Q: What does r2SCAN-D4//ωB97X-D3(BJ) give for gaseous Ir(SiH3)2Cl3 (remark: a species has a lower, rearranged form; strong spin-orbit coupling is left out)?
A: The energy of the triplet relative to the singlet is 7.1 kJ/mol.